DFT results

## Cs₄Pb₈Sn [I4mm]
r2SCAN+rVV10 results
density: 6.55 g/cm³
energy above competing phases: 15 meV/atom
cohesive energy: 2.71 eV/atom

## AlZr₂Se₆ [C2/m]
r2SCAN+rVV10 results
density: 4.85 g/cm³
energy above competing phases: 58 meV/atom
cohesive energy: 4.83 eV/atom
states at Fermi level: 0.28 per eV per atom

## Cu₄Nb₃WO₁₂ [Cm]
r2SCAN results
density: 5.24 g/cm³
energy above competing phases: 102 meV/atom
cohesive energy: 5.84 eV/atom

## Sr₃GeO₅ [P4/ncc], spin-unpolarized
r2SCAN results
density: 4.96 g/cm³
cohesive energy: 5.40 eV/atom

## TiSn₂As₄ [P3m1]
r2SCAN+rVV10 results
density: 6.44 g/cm³
energy above competing phases: 67 meV/atom
cohesive energy: 3.74 eV/atom
states at Fermi level: 0.38 per eV per atom

## spinel MnCr₂O₄
r2SCAN results
density: 4.97 g/cm³
energy above competing phases: -37 meV/atom
cohesive energy: 5.43 eV/atom
measured: density 4.97 g/cm³ (cubic, 293 K)

## TiCu₂Au [Pmmn]
r2SCAN results
density: 11.02 g/cm³
energy above competing phases: 16 meV/atom
cohesive energy: 4.20 eV/atom
states at Fermi level: 0.54 per eV per atom

## Ag3SbO3 [P-62m]
r2SCAN+rVV10 results
density: 7.73 g/cm³
energy above competing phases: 58 meV/atom
cohesive energy: 3.77 eV/atom
states at Fermi level: 0.12 per eV per atom

## Ta₂Zn₄N [R-3m]
r2SCAN results
density: 10.68 g/cm³
energy above competing phases: 173 meV/atom
cohesive energy: 4.09 eV/atom
states at Fermi level: 0.29 per eV per atom

## Fe₂ScSbS₅ [P1]
r2SCAN+rVV10 results
density: 3.76 g/cm³
energy above competing phases: 123 meV/atom
cohesive energy: 4.42 eV/atom

## CuMgZnInSe₄ [I-4]
r2SCAN+rVV10 results
density: 5.01 g/cm³
energy above competing phases: 20 meV/atom
cohesive energy: 3.46 eV/atom

## ScTi₃O₆ [Cmmm]
r2SCAN+U results
density: 4.10 g/cm³
energy above competing phases: 21 meV/atom

## GeSe3 [Pna21]
r2SCAN+rVV10 results
density: 4.67 g/cm³
energy above competing phases: 27 meV/atom
cohesive energy: 3.24 eV/atom
measured: GeSe3 (amorphous): density 4.355 g/cm³ (293 K)

## Co₄Pd₅ [I4/mmm]
r2SCAN results
density: 10.61 g/cm³
energy above competing phases: 58 meV/atom
cohesive energy: 4.34 eV/atom
states at Fermi level: 0.64 per eV per atom

## NbMoMn₃P₅ [P2₁/m]
r2SCAN+rVV10 results
density: 5.84 g/cm³
energy above competing phases: 13 meV/atom
cohesive energy: 4.80 eV/atom
states at Fermi level: 0.46 per eV per atom

## MnHfF₈ [P4₂/mmc]
r2SCAN results
density: 4.04 g/cm³
energy above competing phases: 39 meV/atom
cohesive energy: 4.95 eV/atom